Relaxed structures from a DFT study of these cases:
- a Ga vacancy with added H near the interface of amorphous SiO2 on β-Ga2O3(-201)
- a Ga vacancy near the interface of amorphous SiO2 on β-Ga2O3(-201)

They can include metastable forms and reference structures, such as a clean host or a free molecule. Learned potentials proposed many of the starting structures, and made any amorphous part.

A periodic cell (Ga59O156Si33, charge +1), relaxed in r2SCAN:
248
Lattice="10.5862 0 0 0.3246 10.5813 0 0 0 27.0751" pbc="T T T"
Ga 4.138 6.848 0.29
Ga 8.038 0.592 0.371
Ga 10.307 2.888 0.624
Ga 1.803 4.764 0.663
O 9.824 1.107 0.835
O 3.558 5.169 0.819
O 5.865 7.172 0.892
O 8.095 9.391 0.886
O 1.47 3.03 1.103
O 9.008 6.534 1.053
O 2.103 0.315 1.221
Ga 6.421 8.837 1.296
O 10.805 8.871 1.26
O 6.989 1.639 1.413
O 6.34 4.484 1.446
O 3.079 7.997 1.382
O 4.157 2.381 1.459
O 5.181 10.107 1.514
O 9.121 3.86 1.569
O 0.889 5.965 1.689
Ga 4.6 4.095 2.19
Ga 0.203 0.075 2.264
Ga 5.355 1.213 2.32
Ga 7.487 3.245 2.289
Ga 6.63 6.109 2.321
Ga 9.084 8.447 2.254
Ga 2.516 2.098 2.388
Ga 1.525 7.539 2.423
Ga 3.569 9.602 2.403
Ga 9.746 5.455 2.527
O 7.249 7.993 2.964
O 9.571 10.049 3.243
O 0.834 1.526 3.302
O 1.758 9.31 3.321
O 3.529 0.742 3.437
O 5.824 2.879 3.435
O 3.032 3.679 3.391
O 8.002 5.312 3.446
O 5.132 5.676 3.392
O 10.103 7.278 3.402
O 6.395 0.105 3.631
O 8.572 2.295 3.648
O 0.177 4.388 3.747
O 4.573 8.538 3.676
O 2.37 6.542 3.8
Ga 8.076 0.611 4.114
Ga 10.274 2.684 4.183
Ga 1.897 4.819 4.224
Ga 6.239 9.037 4.228
Ga 4.098 6.869 4.27
Ga 5.625 3.099 5.229
Ga 1.617 9.414 5.205
Ga 3.443 0.941 5.27
Ga 7.822 5.209 5.283
Ga 10.011 7.301 5.26
O 5.12 1.425 5.848
O 7.307 3.55 5.873
O 9.497 5.656 5.904
O 1.087 7.78 5.859
O 3.278 9.848 5.862
O 0.116 0.05 5.953
O 7.942 0.71 5.998
O 2.287 2.161 6.018
O 6.632 6.395 6.039
O 8.784 8.481 5.954
O 10.122 2.821 6.063
O 4.489 4.267 6.084
O 1.741 4.936 6.097
O 3.923 7.04 6.126
O 6.062 9.145 6.059
Ga 9.47 10.031 6.935
Ga 6.152 0.346 7
Ga 0.746 1.57 7.029
Ga 8.356 2.463 7.05
Ga 2.927 3.677 7.072
Ga 10.537 4.564 7.111
Ga 5.102 5.795 7.118
Ga 2.136 6.676 7.09
Ga 7.271 7.886 7.063
Ga 4.301 8.794 7.129
O 7.694 9.661 7.95
O 9.543 1.205 8.05
O 6.832 1.816 8.137
O 1.156 3.316 8.105
O 3.354 5.436 8.148
O 0.578 6.101 8.107
O 2.741 8.209 8.116
O 4.961 10.351 8.13
O 8.967 3.97 8.171
O 5.539 7.572 8.156
O 10.442 8.994 8.218
O 1.751 0.503 8.265
O 3.939 2.599 8.31
O 6.128 4.733 8.355
O 8.26 6.858 8.394
Ga 5.636 3.027 8.828
Ga 9.992 7.308 8.829
Ga 1.553 9.412 8.811
Ga 3.421 0.933 8.913
Ga 7.807 5.167 8.98
Ga 7.457 9.841 9.71
Ga 9.388 1.335 9.879
Ga 1.043 3.421 9.962
Ga 3.254 5.565 9.995
Ga 5.419 7.759 10.026
O 0.455 1.784 10.538
O 9.11 10.255 10.46
O 2.715 3.893 10.568
O 4.953 6.054 10.6
O 10.097 7.456 10.633
O 1.405 9.52 10.649
O 3.174 1.127 10.741
O 5.55 3.096 10.696
O 7.014 8.354 10.701
O 4.213 8.937 10.716
O 10.45 4.618 10.751
O 7.557 5.032 10.848
O 2.153 6.761 10.824
O 6.094 0.272 10.896
O 8.367 2.34 11.134
Ga 10.291 9.125 11.516
Ga 5.834 4.729 11.596
Ga 0.512 6.198 11.654
Ga 2.7 8.373 11.732
Ga 1.472 0.681 11.85
Ga 8.932 4.189 11.806
Ga 6.44 1.886 11.93
Ga 3.547 2.788 11.943
Ga 4.568 10.49 11.937
Ga 7.285 9.66 12.305
O 10.377 0.139 12.585
O 4.759 1.583 12.745
O 4.313 4.42 12.741
O 8.717 8.572 12.688
O 2.925 10 12.718
Ga 9.136 1.417 12.787
O 9.34 5.88 12.783
O 0.837 7.956 12.813
O 1.932 2.314 12.873
O 1.494 5.15 12.967
O 3.769 7.248 13.018
O 7.489 0.726 13.079
O 6.829 3.606 13.115
O 9.682 3.116 13.236
O 5.719 9.422 13.196
Ga 3.168 5.62 13.52
Si 8.705 7.165 13.515
Ga 0.835 3.552 13.686
O 7.07 6.871 13.865
Ga 5.228 7.879 13.913
Si 0.595 8.037 14.436
Si 6.741 3.548 14.741
O 9.645 7.562 14.783
O 0.996 9.493 14.958
O 1.522 6.907 15.102
O 7.796 4.861 15.203
O 7.475 2.288 15.39
O 0.67 4.201 15.389
O 7.179 6.019 15.354
O 5.339 3.856 15.463
O 4.762 7.315 15.516
O 3.079 5.178 15.576
O 9.215 0.3 15.651
Si 1.414 5.508 15.914
Si 0.457 10.438 16.146
Si 8.034 1.138 16.393
O 1.063 1.154 16.427
Si 4.046 4.098 16.402
O 3.078 2.828 16.455
Si 4.772 8.084 16.901
O 3.855 9.435 16.921
O 6.791 0.301 16.985
O 6.323 8.461 17.227
Si 2.038 2.024 17.398
O 0.891 5.874 17.377
O 0.458 9.479 17.436
O 8.829 1.775 17.634
O 4.413 4.61 17.889
O 4.139 7.166 18.081
Si 6.695 9.766 18.104
O 7.985 4.15 18.172
O 3.019 1.122 18.294
O 1.231 2.973 18.422
Si 3.756 10.164 18.385
O 9.074 6.43 18.664
Si 8.359 2.727 18.835
Si 4.799 5.903 18.834
O 6.397 6.137 18.787
Si 10.695 6.262 18.751
O 5.306 10.108 18.925
Si 0.938 9.19 18.954
Si 7.829 5.481 19.091
O 7.943 9.483 19.091
O 2.511 9.486 19.185
O 0.715 7.637 19.296
O 7.016 2.15 19.54
O 9.609 2.831 19.848
Si 0.511 3.467 19.796
O 0.427 5.076 19.78
O 10.501 10.096 19.834
O 4.257 5.832 20.346
Si 8.972 9.783 20.315
O 7.828 5.008 20.634
O 8.082 0.45 21.142
Si 6.922 1.554 21.06
O 1.262 3.101 21.151
O 5.475 0.887 21.308
O 9.095 8.536 21.336
O 3.31 10.287 21.716
Si 7.272 4.365 22.022
Si 4.362 5.576 21.965
O 3.487 2.321 22.082
O 7.323 2.749 22.06
Si 4.102 0.849 22.159
O 5.703 4.707 22.2
Si 2.293 3.353 22.367
O 2.992 4.809 22.382
O 0.893 8.785 22.531
Si 9.838 8.646 22.782
Si 2.163 9.783 22.814
O 4.514 6.89 22.9
O 8.261 4.93 23.156
O 1.179 0.592 23.286
O 9.298 10.005 23.499
O 9.345 7.338 23.6
O 4.477 0.596 23.711
O 1.496 3.091 23.774
O 3.064 9.204 24.019
Si 8.274 6.221 24.131
O 6.743 6.664 24.243
Si 5.236 7.221 24.349
Si 0.936 1.706 24.409
O 5.554 8.811 24.556
Si 4.406 9.918 24.627
O 9.943 1.603 24.764
Si 9.017 0.239 24.892
O 8.713 5.778 25.607
O 4.302 6.742 25.563
O 7.693 0.71 25.658
O 1.694 1.386 25.818
O 9.961 9.696 25.907
O 4.114 10.435 26.135
O 0.246 7.212 26.29
O 1.839 9.335 26.332
Si 2.288 0.132 26.666
O 0.153 4.626 26.695
Si 9.802 6.024 26.75
Si 0.398 8.759 26.682

A periodic cell (Ga59O156Si33, charge -3), relaxed in r2SCAN:
248
Lattice="10.5862 0 0 0.3246 10.5813 0 0 0 27.0751" pbc="T T T"
Ga 4.127 6.874 0.339
Ga 8.021 0.599 0.429
Ga 10.301 2.885 0.697
Ga 1.792 4.776 0.714
O 9.823 1.098 0.84
O 3.552 5.177 0.804
O 5.864 7.194 0.907
O 8.074 9.395 0.917
O 1.484 3.02 1.079
O 8.98 6.523 1.061
O 2.098 0.327 1.217
O 10.781 8.883 1.275
O 6.963 1.662 1.429
O 3.058 8.024 1.399
Ga 6.403 8.853 1.403
O 4.159 2.383 1.48
O 6.334 4.475 1.457
O 5.157 10.13 1.527
O 9.095 3.872 1.576
O 0.858 6.009 1.671
Ga 4.601 4.094 2.232
Ga 0.2 0.07 2.312
Ga 6.631 6.103 2.333
Ga 9.069 8.467 2.31
Ga 5.347 1.22 2.388
Ga 2.517 2.103 2.415
Ga 7.476 3.251 2.356
Ga 1.514 7.548 2.48
Ga 3.572 9.612 2.471
Ga 9.727 5.469 2.574
O 7.253 7.984 2.995
O 0.828 1.547 3.286
O 1.751 9.325 3.342
O 9.564 10.061 3.267
O 3.008 3.703 3.363
O 5.112 5.687 3.363
O 10.088 7.287 3.425
O 3.533 0.753 3.472
O 5.815 2.878 3.477
O 7.984 5.291 3.457
O 6.432 0.059 3.616
O 8.597 2.254 3.631
O 0.205 4.357 3.693
O 4.625 8.513 3.66
O 2.398 6.514 3.768
Ga 8.078 0.603 4.214
Ga 10.275 2.681 4.236
Ga 1.897 4.816 4.277
Ga 4.11 6.862 4.314
Ga 6.263 9.025 4.327
Ga 5.627 3.089 5.312
Ga 7.801 5.242 5.335
Ga 9.973 7.342 5.331
Ga 1.587 9.438 5.283
Ga 3.458 0.937 5.35
O 5.163 1.386 5.847
O 7.338 3.542 5.826
O 9.521 5.639 5.829
O 1.093 7.759 5.811
O 3.292 9.816 5.818
O 0.077 0.074 5.97
O 2.287 2.171 6.028
O 4.456 4.287 6.048
O 6.604 6.447 6.003
O 8.741 8.534 5.966
O 7.928 0.731 6.059
O 10.128 2.821 6.074
O 1.725 4.935 6.107
O 3.898 7.036 6.128
O 6.058 9.168 6.119
Ga 0.735 1.586 7.098
Ga 8.328 2.489 7.121
Ga 2.932 3.687 7.145
Ga 10.526 4.578 7.142
Ga 2.118 6.674 7.136
Ga 9.418 10.063 7.066
Ga 6.139 0.376 7.182
Ga 5.085 5.805 7.162
Ga 7.232 7.932 7.174
Ga 4.287 8.794 7.185
O 9.532 1.22 8.093
O 1.154 3.329 8.115
O 8.963 4.002 8.117
O 3.332 5.428 8.147
O 0.539 6.132 8.079
O 5.505 7.546 8.143
O 2.703 8.227 8.078
O 7.676 9.693 8.094
O 4.885 10.373 8.097
O 1.773 0.479 8.241
O 6.797 1.912 8.152
O 10.473 8.966 8.19
O 3.986 2.59 8.308
O 6.142 4.697 8.28
O 8.306 6.796 8.273
Ga 9.963 7.323 8.895
Ga 1.555 9.411 8.88
Ga 3.417 0.954 8.984
Ga 5.625 3.074 9.032
Ga 7.791 5.169 8.995
Ga 9.42 1.286 9.97
Ga 1.037 3.44 10.022
Ga 7.47 9.765 10.025
Ga 3.25 5.54 10.057
Ga 5.453 7.678 10.104
O 0.512 1.767 10.482
O 2.731 3.852 10.54
O 4.965 5.956 10.537
O 7.127 8.098 10.541
O 9.205 10.193 10.477
O 6.004 0.403 10.749
O 10.404 4.612 10.749
O 7.543 4.829 10.745
O 10.021 7.464 10.67
O 4.219 8.89 10.658
O 1.434 9.505 10.679
O 3.204 1.132 10.769
O 2.102 6.748 10.755
O 5.488 3.148 10.859
O 8.367 2.229 11.219
Ga 10.344 9.131 11.621
Ga 0.43 6.208 11.69
Ga 2.736 8.33 11.791
Ga 1.603 0.697 11.89
Ga 8.879 4.155 11.862
Ga 5.898 4.877 11.859
Ga 4.751 10.378 11.946
Ga 6.449 1.793 12.031
Ga 3.659 2.786 11.982
O 10.52 0.244 12.59
O 0.912 7.838 12.742
O 3.034 9.981 12.704
O 4.778 1.493 12.817
O 4.229 4.409 12.817
O 9.131 5.762 12.812
Ga 9.162 1.366 12.86
O 2.005 2.324 12.886
O 1.45 5.118 12.922
O 3.796 7.244 12.974
O 5.867 9.268 13.046
O 6.538 6.156 13.053
O 6.866 3.457 13.168
O 9.359 8.77 13.173
O 7.54 0.642 13.262
O 9.715 3.063 13.261
Ga 3.098 5.685 13.512
Ga 7.664 9.36 13.489
Ga 0.855 3.526 13.666
Ga 5.513 7.565 13.754
Si 8.191 6.381 14.079
Si 10.748 7.919 14.251
O 7.346 7.81 14.52
Si 6.852 3.784 14.781
O 9.597 6.95 14.903
O 0.689 9.33 14.935
O 1.423 6.938 14.955
O 7.741 5.098 15.072
O 0.681 4.166 15.385
O 4.77 7.274 15.43
O 5.362 3.954 15.49
O 7.47 2.478 15.558
O 3.011 5.232 15.582
O 9.105 0.351 15.657
Si 1.312 5.582 15.79
Si 0.355 10.404 16.041
O 1.01 1.129 16.249
Si 4.014 4.149 16.327
Si 7.969 1.231 16.407
O 3.073 2.836 16.39
Si 4.75 8.054 16.776
O 3.818 9.41 16.853
O 6.722 0.356 16.98
Si 1.964 2.021 17.227
O 6.263 8.48 17.249
O 0.815 5.921 17.297
O 0.399 9.594 17.442
O 8.787 1.698 17.73
O 4.32 4.604 17.882
O 4.118 7.186 18.029
Si 6.614 9.807 18.069
O 2.877 1.087 18.175
O 7.985 4.139 18.179
O 1.139 2.933 18.307
Si 3.687 10.153 18.288
Si 10.643 6.283 18.655
O 9.014 6.455 18.665
Si 4.734 5.907 18.768
O 6.342 6.103 18.798
Si 8.336 2.724 18.855
Si 0.895 9.208 18.91
O 5.222 10.179 18.887
Si 7.788 5.481 19.059
O 7.851 9.545 19.108
O 0.645 7.655 19.249
O 2.476 9.469 19.158
O 6.973 2.206 19.591
Si 0.489 3.474 19.685
O 0.398 5.082 19.683
O 9.589 2.847 19.871
O 10.468 10.078 19.86
O 4.21 5.867 20.317
Si 8.923 9.806 20.292
O 7.812 5.019 20.625
O 1.276 3.129 21.046
Si 6.906 1.568 21.081
O 8.085 0.485 21.151
O 9.012 8.568 21.345
O 5.479 0.856 21.355
O 3.284 10.256 21.709
Si 4.333 5.584 21.915
O 3.459 2.3 22.017
Si 7.249 4.38 21.999
Si 4.069 0.829 22.139
O 7.287 2.761 22.101
O 5.677 4.721 22.167
Si 2.267 3.343 22.287
O 2.979 4.792 22.355
O 0.836 8.779 22.526
Si 9.775 8.668 22.774
Si 2.117 9.768 22.792
O 4.477 6.868 22.904
O 1.14 0.583 23.245
O 8.218 4.949 23.154
O 9.257 10.021 23.52
O 9.29 7.358 23.598
O 4.382 0.615 23.715
O 1.47 3.068 23.701
O 3.005 9.191 24.01
Si 8.243 6.226 24.147
O 6.707 6.659 24.278
Si 5.2 7.224 24.346
Si 0.933 1.694 24.383
O 5.517 8.825 24.463
Si 4.352 9.906 24.61
O 9.947 1.594 24.766
Si 9.002 0.245 24.923
O 8.716 5.776 25.607
O 4.281 6.803 25.588
O 7.693 0.732 25.697
O 1.726 1.365 25.767
O 9.937 9.685 25.911
O 4.097 10.386 26.131
O 10.801 7.221 26.294
O 1.805 9.343 26.334
Si 2.278 0.123 26.679
O 0.145 4.63 26.713
Si 0.371 8.76 26.711
Si 9.792 6.018 26.78

A periodic cell (Ga59O156Si33, charge -2, net moment 1 μB), relaxed in r2SCAN:
248
Lattice="10.5862 0 0 0.3246 10.5813 0 0 0 27.0751" pbc="T T T"
Ga 4.149 6.87 0.332
Ga 8.043 0.599 0.421
Ga 10.321 2.887 0.683
Ga 1.812 4.776 0.705
O 9.842 1.101 0.843
O 3.572 5.177 0.812
O 5.884 7.191 0.906
O 8.099 9.396 0.917
O 1.501 3.024 1.085
O 9.002 6.523 1.062
O 2.118 0.325 1.221
O 10.804 8.88 1.277
O 6.988 1.659 1.429
O 3.084 8.021 1.399
Ga 6.426 8.851 1.386
O 4.179 2.385 1.48
O 6.355 4.478 1.458
O 5.183 10.128 1.526
O 9.121 3.869 1.581
O 0.884 6.002 1.679
Ga 4.62 4.097 2.226
Ga 0.22 0.074 2.305
Ga 7.498 3.249 2.346
Ga 6.652 6.105 2.332
Ga 9.091 8.467 2.306
Ga 5.369 1.22 2.377
Ga 2.537 2.105 2.412
Ga 1.537 7.55 2.468
Ga 3.592 9.613 2.458
Ga 9.75 5.468 2.565
O 7.271 7.988 2.994
O 0.85 1.545 3.293
O 1.772 9.325 3.341
O 9.586 10.061 3.269
O 3.033 3.701 3.372
O 5.136 5.688 3.37
O 10.109 7.287 3.426
O 3.553 0.753 3.468
O 5.838 2.878 3.473
O 8.008 5.297 3.458
O 6.446 0.07 3.624
O 8.61 2.263 3.642
O 0.219 4.368 3.709
O 4.635 8.523 3.668
O 2.411 6.525 3.779
Ga 8.097 0.605 4.202
Ga 10.295 2.685 4.226
Ga 1.917 4.821 4.266
Ga 4.128 6.867 4.304
Ga 6.278 9.031 4.313
Ga 3.483 0.936 5.336
Ga 5.654 3.085 5.299
Ga 7.83 5.237 5.325
Ga 10.003 7.336 5.319
Ga 1.616 9.434 5.265
O 7.357 3.546 5.841
O 1.114 7.766 5.828
O 3.311 9.822 5.831
O 5.181 1.39 5.856
O 9.541 5.645 5.852
O 0.107 0.067 5.973
O 2.314 2.169 6.028
O 6.638 6.438 6.017
O 8.774 8.523 5.978
O 7.951 0.724 6.056
O 10.151 2.823 6.074
O 4.492 4.282 6.056
O 1.755 4.938 6.106
O 3.931 7.037 6.129
O 6.086 9.162 6.115
Ga 9.448 10.057 7.049
Ga 0.761 1.585 7.077
Ga 8.357 2.486 7.11
Ga 2.959 3.685 7.125
Ga 10.553 4.576 7.137
Ga 5.122 5.8 7.149
Ga 2.148 6.674 7.124
Ga 6.168 0.367 7.164
Ga 7.266 7.924 7.16
Ga 4.319 8.791 7.173
O 9.559 1.217 8.084
O 1.182 3.331 8.113
O 8.995 3.99 8.139
O 3.369 5.428 8.144
O 0.576 6.124 8.094
O 2.742 8.218 8.087
O 7.701 9.685 8.095
O 4.918 10.365 8.105
O 1.79 0.49 8.246
O 6.83 1.898 8.155
O 5.542 7.546 8.152
O 10.49 8.97 8.205
O 4.001 2.597 8.312
O 6.164 4.705 8.306
O 8.319 6.802 8.305
Ga 1.584 9.412 8.848
Ga 9.99 7.316 8.881
Ga 3.442 0.954 8.962
Ga 5.652 3.063 9.003
Ga 7.821 5.161 9
Ga 9.441 1.301 9.944
Ga 1.065 3.445 10.005
Ga 3.303 5.535 10.031
Ga 7.5 9.765 10.001
Ga 5.507 7.678 10.09
O 0.524 1.784 10.496
O 9.227 10.211 10.482
O 2.753 3.865 10.551
O 4.997 5.973 10.574
O 7.157 8.124 10.609
O 10.058 7.455 10.667
O 4.275 8.875 10.694
O 1.478 9.502 10.658
O 6.031 0.385 10.762
O 3.231 1.131 10.757
O 5.524 3.146 10.837
O 10.444 4.628 10.765
O 7.586 4.868 10.776
O 2.166 6.746 10.763
O 8.385 2.242 11.204
Ga 0.523 6.219 11.65
Ga 10.385 9.138 11.568
Ga 5.935 4.86 11.842
Ga 2.761 8.346 11.774
Ga 1.63 0.7 11.877
Ga 8.928 4.163 11.861
Ga 4.777 10.385 11.928
Ga 6.476 1.801 12.001
Ga 3.688 2.77 11.952
O 10.549 0.231 12.574
O 0.925 7.851 12.735
O 3.064 9.985 12.698
Ga 9.193 1.362 12.821
O 4.811 1.491 12.804
O 4.275 4.392 12.798
O 2.039 2.321 12.881
O 1.456 5.112 12.933
O 9.129 5.75 12.893
O 3.743 7.243 13.028
O 6.531 6.206 13.075
O 5.878 9.264 13.109
O 7.569 0.644 13.235
O 9.732 3.055 13.246
O 6.858 3.478 13.166
O 9.386 8.784 13.151
Ga 7.681 9.385 13.448
Ga 3.122 5.623 13.469
Ga 0.873 3.499 13.662
Ga 5.428 7.591 13.751
Si 8.056 6.312 14.022
Si 10.667 8.017 14.184
O 7.445 7.825 14.542
Si 6.805 3.76 14.789
O 0.686 9.357 14.916
O 1.114 6.878 14.962
O 9.419 7.118 14.973
O 7.683 5.09 15.088
O 0.65 4.118 15.383
O 5.309 3.966 15.464
O 2.962 5.291 15.546
O 4.843 7.256 15.453
O 9.096 0.354 15.647
O 7.429 2.462 15.553
Si 1.256 5.534 15.803
Si 0.346 10.415 16.047
O 1.004 1.131 16.259
Si 3.972 4.192 16.316
Si 7.966 1.233 16.414
O 3.014 2.896 16.365
Si 4.796 8.062 16.794
O 3.859 9.411 16.828
O 6.728 0.358 16.992
Si 1.961 2.033 17.23
O 0.818 5.856 17.323
O 6.309 8.48 17.254
O 0.387 9.571 17.423
O 8.803 1.714 17.714
O 4.29 4.642 17.86
O 4.143 7.207 18.036
O 2.936 1.109 18.119
Si 6.636 9.81 18.088
O 8.003 4.138 18.181
O 1.145 2.919 18.33
Si 3.709 10.165 18.262
Si 10.658 6.266 18.684
O 9.031 6.45 18.678
Si 4.742 5.918 18.776
O 6.351 6.087 18.784
Si 8.35 2.722 18.86
Si 0.903 9.207 18.895
O 5.233 10.169 18.884
Si 7.799 5.475 19.067
O 2.48 9.501 19.115
O 7.87 9.548 19.119
O 0.682 7.647 19.229
O 6.989 2.192 19.586
Si 0.499 3.462 19.714
O 0.411 5.074 19.718
O 10.482 10.075 19.846
O 9.597 2.837 19.88
O 4.22 5.87 20.318
Si 8.944 9.806 20.305
O 7.818 5.014 20.628
Si 6.919 1.562 21.084
O 1.29 3.106 21.063
O 8.105 0.486 21.159
O 5.492 0.849 21.344
O 9.04 8.563 21.347
O 3.298 10.257 21.707
Si 4.343 5.585 21.921
O 3.483 2.3 22.029
Si 7.256 4.376 22.006
Si 4.087 0.825 22.141
O 7.293 2.758 22.098
O 5.686 4.721 22.166
Si 2.287 3.337 22.301
O 2.988 4.792 22.351
O 0.858 8.776 22.529
Si 9.798 8.661 22.78
Si 2.137 9.767 22.798
O 4.49 6.871 22.904
O 8.233 4.943 23.155
O 1.159 0.582 23.254
O 9.277 10.014 23.521
O 9.309 7.35 23.599
O 4.412 0.605 23.712
O 1.492 3.068 23.714
O 3.028 9.191 24.013
Si 8.258 6.221 24.146
O 6.722 6.654 24.273
Si 5.216 7.22 24.348
Si 0.948 1.693 24.388
O 5.537 8.819 24.48
Si 4.375 9.905 24.614
O 9.96 1.595 24.766
Si 9.02 0.243 24.92
O 8.728 5.773 25.608
O 4.296 6.79 25.586
O 7.709 0.727 25.694
O 1.734 1.366 25.778
O 9.96 9.69 25.915
O 4.116 10.394 26.132
O 0.232 7.219 26.295
O 1.829 9.338 26.34
Si 2.296 0.124 26.678
O 0.163 4.63 26.712
Si 0.392 8.76 26.709
Si 9.807 6.018 26.774
